Computed values

Fe9Si (Cmmm) was studied in DFT (PBE), where its volume per atom equals 11.3 Å3/atom.

Cs2AlBr5 (I4/mcm) was studied in r2SCAN+rVV10, where its volume per atom equals 43.5 Å3/atom.

Th2Os (I4/mcm) was studied in r2SCAN meta-GGA, where its volume per atom equals 26.0 Å3/atom.

Dy2CuO4 (Cmce) was studied in DFT (PBEsol), where its volume per atom equals 12.2 Å3/atom.